Computed values

crystal	system	theory	remark	result
dried a-SiO2 with strained, exposed Si sites and 1.4 free OH/nm²	reaction [C2H6N]* + Ru(EtCp)2 → EtCp* + [C2H6N]Ru(EtCp) (Ru(EtCp)2 = bis(ethylcyclopentadienyl)ruthenium) at a full inhibitor layer of (dimethylamino)trimethylsilane (bound by SiMe3(NMe2) → SiC3H9* + C2H6N*; 0.7 per nm²), 1.45 nm² cell, gas at 10 Pa	transition-state theory on HSE06-D3(BJ)//r2SCAN+rVV10	not checked against measurements; a higher saddle may lie on the way; from a constrained structure, not a true saddle; one patch of a glass that a learned potential made; the slab has a lower form; with estimated vibrations	log10 of the net turnover frequency in s⁻¹ at 150 °C, neglecting competing reactions -47.7; log10 of the net turnover frequency in s⁻¹ at 250 °C, neglecting competing reactions -39.2; log10 of the net turnover frequency in s⁻¹ at 350 °C, neglecting competing reactions -33.4
pristine TiN(100)	reaction [C6H5S]* + MoCl5 → Cl* + [C6H5S]MoCl4* at a full inhibitor layer of benzenethiol (bound by PhSH → C6H5S* + ½ H2; 2.8 per nm²), 1.78 nm² cell	optB88-vdW//r2SCAN+rVV10	not checked against measurements; in the adsorbed product the ligand only bridges to the surface	energy change of reaction from isolated reactants to adsorbed products -2.62 eV
bare Ru(10-10) surface	reaction [C5H14NSi]* + HfCl4 → Cl* + [C5H14NSi]HfCl3* at a full inhibitor layer of (dimethylamino)trimethylsilane (bound by SiMe3(NMe2) → SiC5H14N* + ½ H2; 2.2 per nm²), 0.92 nm² cell	optB88-vdW//r2SCAN+rVV10	not checked against measurements; from a constrained structure, not a true saddle; its electronic state is in doubt; r2SCAN+rVV10's magnetism here may be an artefact	apparent barrier (transition state vs. separated reactants) -0.50 eV; surface reaction barrier starting from the adsorbed state 0.42 eV
bare Cu(111) surface	reaction [C6H6N]* + Ta(NtBu)(NMe2)3 → NMe2* + [C6H6N]Ta(NtBu)(NMe2)2 (Ta(NtBu)(NMe2)3 = (tert-butylimido)tris(dimethylamido)tantalum) at a full inhibitor layer of aniline (bound by aniline → C6H6N* + ½ H2; 5.4 per nm²), 1.48 nm² cell, gas at 10 Pa	transition-state theory on r2SCAN+rVV10	not checked against measurements; a surface atom is drawn up, over an unknown barrier; an inhibitor lifts off the surface, over an unknown barrier; from a constrained structure, not a true saddle; the products lie above the transition state; with estimated vibrations	log10 of the net turnover frequency in s⁻¹ at 150 °C, neglecting competing reactions -24.1; log10 of the net turnover frequency in s⁻¹ at 250 °C, neglecting competing reactions -19.1; log10 of the net turnover frequency in s⁻¹ at 350 °C, neglecting competing reactions -16.1